Calculations on Sc₃Al₂InN₆ [C2/m, monoclinic] with MACE-MPA-0 (machine-learned potential) yield a formation energy of -1.2 eV/atom.

With LDA, we obtain for Janus MoSSe [P3m1, trigonal] (at the lattice parameters of GeSSe) (remark: doubtful) a density of states within about 0.2 eV of the Fermi level of 0.425 states/eV per atom.

Calculations on AlB₂N₃ [Amm2, orthorhombic] (at 3 gigapascals) with PBE+D3(BJ) yield a volume of 10 Å³/atom.

Calculations on Co₂Ni₃Si₁₀ [R3̄m, rhombohedral] (under biaxial strain of +0.8% in the (0001) plane) with MACE-MPA-0 (machine-learned potential) yield an energy relative to the unstrained cell of 1.582 meV/atom and a mean in-plane stress, positive in tension of 2.355 GPa.

Calculations on titanium orthosilicate (TiSiO₄) [Cmmm, orthorhombic] ((010) plane strained biaxially by +1.6%, remaining dimensions unchanged) with GW (G0W0@PBE) yield a theoretical smallest direct gap of 2.740 eV.

With PW91, we obtain for B2 NiGa [Pm-3m] a theoretical band gap of 0.0 eV.

With PBEsol, we obtain for ordered Ge₀.₂₅Si₀.₇₅ [P4̄m2, tetragonal] a lowest optical phonon at the zone centre (negative if imaginary) of 114.8 cm⁻¹.

With LDA, we obtain for chalcopyrite magnesium silicon nitride a volume of 10 Å³/atom.